DFT results

crystal & space group & method & result \\
\hline
Zn$_{5}$TeSe$_{4}$ & R3m & r²SCAN & one-dimensional rms displacement of Zn atoms at 298 K 0.116 angstrom; one-dimensional rms displacement of Te atoms at 298 K 0.106 angstrom; one-dimensional rms displacement of Se atoms at 298 K 0.099 angstrom \\
InCuAg$_{2}$S$_{4}$ & I$\bar{4}$ & r²SCAN & one-dimensional rms displacement of Ag atoms at 298 K 0.153 angstrom; one-dimensional rms displacement of Cu atoms at 298 K 0.132 angstrom; one-dimensional rms displacement of In atoms at 298 K 0.131 angstrom; one-dimensional rms displacement of S atoms at 298 K 0.128 angstrom \\
HgAg$_{4}$Ge$_{2}$S$_{7}$ & Cc & r²SCAN & one-dimensional rms displacement of Ag atoms at 298 K 0.201 angstrom; one-dimensional rms displacement of Hg atoms at 298 K 0.199 angstrom; one-dimensional rms displacement of Ge atoms at 298 K 0.110 angstrom; one-dimensional rms displacement of S atoms at 298 K 0.137 angstrom \\
VOF3 & Pc & r2SCAN+rVV10 & one-dimensional rms displacement of V atoms at 298 K 0.099 angstrom; one-dimensional rms displacement of O atoms at 298 K 0.125 angstrom; one-dimensional rms displacement of F atoms at 298 K 0.135 angstrom \\